Computed values

formula; space group; case; method; average nearest-neighbor distance [Å]; mean first-shell distance ⟨R⟩ for the Zn site [Å]
orthorhombic Sn3Zn6In2Sr4Ge5; Fmm2; lattice fixed to that of Sr4In2Au6Sn3Ge5; r2SCAN; 2.826; 2.769